Simulation summary

When Va(Br) in SrK2Br3Cl (C2) is calculated with the study of a defect in DD-RSH-CAM (on r²SCAN's structures), the anion vacancy donor level below the conduction band minimum (DD-RSH-CAM) is 1.33 eV, the E_A − E_VBM of the defect (DD-RSH-CAM) is 6.68 eV and the distance of the deepest charge transition level from the closer band edge, calculated with DD-RSH-CAM is 1.33 eV.
We ran the study of a defect in DD-RSH-CAM (on r²SCAN's structures) on Va(O) in sodium strontium oxide (Na2SrO2) (P-3m1) and found that its anion vacancy donor level below the conduction band minimum (DD-RSH-CAM) is 1.72 eV and its distance of the deepest charge transition level from the closer band edge, calculated with DD-RSH-CAM is 2.95 eV.
We ran the study of a defect in DD-RSH-CAM (on r²SCAN's structures) on Va(N) in SrP2N4 (P2_1) and found that its anion vacancy donor level below the conduction band minimum (DD-RSH-CAM) is 3.38 eV, its E_A − E_VBM of the defect (DD-RSH-CAM) is 3.24 eV and its distance of the deepest charge transition level from the closer band edge, calculated with DD-RSH-CAM is 3.24 eV.
When Va(Br) in potassium strontium bromide (K2SrBr4) (I-42d) is calculated with the study of a defect in DD-RSH-CAM (on r²SCAN's structures), the anion vacancy donor level below the conduction band minimum (DD-RSH-CAM) is 1.22 eV, the E_A − E_VBM of the defect (DD-RSH-CAM) is 6.59 eV and the distance of the deepest charge transition level from the closer band edge, calculated with DD-RSH-CAM is 1.22 eV.
We ran the study of a defect in DD-RSH-CAM (on r²SCAN's structures) on Cl vacancy in Rb2SrCl4 (C2) and found that its anion vacancy donor level below the conduction band minimum (DD-RSH-CAM) is 1.70 eV, its E_A − E_VBM of the defect (DD-RSH-CAM) is 7.56 eV and its distance of the deepest charge transition level from the closer band edge, calculated with DD-RSH-CAM is 1.70 eV.